Computed values

| compound | space group | system | theory | γ_surf [J m-2] |
|---|---|---|---|---|
| (100)-oriented AuInLaZn2 surface | #119 | film thickness 4.4 Å | DFT-PBEsol | 1.01 |
| NbWSi2C4 | P3m1 | (11-20) surface, 4.7 Å film | DFT-r2SCAN | 2.07 |
| RuRh2Ga3 | P4/mmm | (101) surface, 8.5 Å film | DFT-PBEsol | 2.29 |
| (110)-oriented Fe2InNb surface | #225 | film thickness 4.3 Å | PET-OMat-S (machine-learned potential) | 1.57 |